When In substituting for Sb in Pt6CuSb [Fm-3m] (1 in 4) is calculated with r²SCAN, the density of states N(E) averaged over approximately E_F ± 0.4 eV is 0.734 states/eV per atom. We ran PBEsol on a neutral Zr vacancy (8-fold site) in Zr3CoSi3 [C2/m] (42-atom cell, from the pure elements) and found that its defect formation energy is 4.14 eV. When a neutral Cd vacancy (site 2 of 3) in Cd3Hg3Se2Te4 [P1] (24-atom cell, from the pure elements) is calculated with MACE-MPA-0 (machine-learned potential), the defect formation energy is 1.53 eV. We ran BLYP on GeSi5 [P-6m2] and found that its calculated max. energy gap near E_F is 0.633 eV and its calculated HOMO-LUMO gap is 0.633 eV. We ran PBEsol on the (010) surface plane of ZnSe [Pmmn] (12.3 Å film) and found that its surface energy γ is 0.22 J/m^2. In experiments on ZnSe (F-43m), the surface energy is 0.6 J/m² ((110) face, fracture energy, fracture experiments). When the (010) surface plane of In2Te [Cmcm] (12.9 Å film) is calculated with HSE06, the calculated band-gap energy is 0.00 eV. We ran r²SCAN on the (001) surface plane of monoclinic NiCo2Se4 (15.8 Å film) and found that its density of states N(E) averaged over approximately E_F ± 0.2 eV is 0.792 states/eV per atom. We ran MACE-MPA-0 (machine-learned potential) on Y3ScRu6Ni2 [R3m] and found that its V/N is 17.1 A^3/atom. We ran PBEsol on the point defect Va_Sr^{0} in SrCoGe2 [R-3m] (32-atom cell) (remark: doubtful) and found that its total magnetic moment per cell is 4.299 μ_B. When the point defect Va_Zr^{0} (site 2 of 3) in Zr3TiAs4 [P3m1] (32-atom cell) is calculated with r²SCAN, the density of states N(E) averaged over approximately E_F ± 0.4 eV is 0.434 states/eV per atom. We ran PBEsol on the (100) surface of AuCu [I41/amd] (11.3 Å film) (remark: doubtful) and found that its density of states N(E) averaged over approximately E_F ± 0.2 eV is 0.361 states/eV per atom. When the point defect Nb_Mg in MgO (12.5% Nb) is calculated with HSEsol, the calculated max. energy gap near E_F is 4.019 eV, the calculated HOMO-LUMO gap is 1.221 eV, the total magnetic moment per cell is 3 μ_B and the largest local magnetic moment (spin contribution) is 1.675 μ_B. Experimentally, undoped MgO (NaCl type, Fm-3m) has a band gap of 8.0 eV. We ran BEEF-vdW on the (10-10) surface of Y4Ag2ZnAl [R-3m] (7.3 Å film) and found that its calculated band-gap energy is 0.00 eV. When a sheet of RhGaSe3 [P2_1/m] (2 layers) is calculated with sX-LDA, the calculated minimum direct band gap is 1.493 eV. We ran LDA on Zn2GaPN4 [I-4] and found that its harmonic average of the effective mass of holes over crystal directions is 0.977 m_e. We ran PET-OMat-S (machine-learned potential) on the point defect Cu_Zn^{0} in Ti6CuZn [P4/mmm] (32-atom cell, from the pure elements) and found that its defect formation energy is 0.48 eV. When Fe2Pt5Ni7 [P4/mmm] is calculated with TM, the density of states N(E) averaged over approximately E_F ± 0.4 eV is 1.126 states/eV per atom, the spin polarization around the Fermi energy is -49.26 % and the largest local magnetic moment (spin contribution) is 2.838 μ_B. When the (110) surface of Hg2As3Br [C2/c] (12.1 Å film) is calculated with HISS, the ionization potential is 6.15 eV. When the point defect Pd_In^{0} in PdCu4In [F-43m] (24-atom cell) is calculated with r²SCAN, the mean radial displacement of the defect's first coordination shell (positive outward) is -0.021 angstrom and the maximum host-atom displacement Δr_max is 0.034 angstrom. When ScPt2Zn2Ga2 [R-3m] is calculated with r2SCAN+SOC, the calculated band-gap energy is 0.00 eV. We ran HSE06 on the (100) surface plane of CuSn2GaO4 [C2/m] (5.6 Å film) and found that its electron affinity (EA) is 2.26 eV. When the point defect Ga_Ge in Ag2GeS3 [Cmc2_1] (1 in 6) is calculated with SevenNet-l3i5 (machine-learned potential), the substitution energy is -0.60 eV. We ran r²SCAN on the (10-11) surface of Mg6Pt2Ag [P-3m1] (14.4 Å film) and found that its surface energy γ is 0.90 J/m^2. When the point defect F_C (next to 6 Zr) in HfZr3Al2C2 [P3m1] (1 in 8) is calculated with r2SCAN+SOC, the density of states N(E) averaged over approximately E_F ± 0.4 eV is 0.385 states/eV per atom. We ran r2SCAN+rVV10 on a neutral Rh-on-Zr antisite in Zr2TiRh3 [Immm] (36-atom cell, from the pure elements) (remark: doubtful: it includes the strain energy of another functional's geometry) and found that its defect formation energy is 1.88 eV. When the (001) surface plane of YbNi4As2 [P4_2/mnm] (3.7 Å film) is calculated with r2SCAN+rVV10, the density of states N(E) averaged over approximately E_F ± 0.2 eV is 2.340 states/eV per atom. When Ti5Ir6Zn [Immm] is calculated with PBEsol, the V/N is 14.4 A^3/atom. When the (100) surface plane of Mg2In5Bi [Pbam] (13.6 Å film) is calculated with HSE06 (remark: doubtful: it includes the strain energy of another functional's geometry), the surface energy γ is 0.44 J/m^2. When the point defect Va_In^{0} in InAl5PAs5 [P3m1] (48-atom cell) is calculated with LDA, the total magnetic moment per cell is 0.916 μ_B and the largest local magnetic moment (spin contribution) is 0.199 μ_B. We ran HSE06 on a sheet of Pt2S3Se and found that its ionization potential is 6.65 eV. We ran PBEsol+DMFT on MnTe2 [P-3m1] and found that its largest screened d-shell local moment in the paramagnetic phase is 3.293 μ_B and its maximum equal-time d-shell moment is 3.493 μ_B. We ran r2SCAN+rVV10 on the (11-20) surface plane of ScCu4P2 [R-3m] (9.8 Å film) and found that its calculated band-gap energy is 0.00 eV.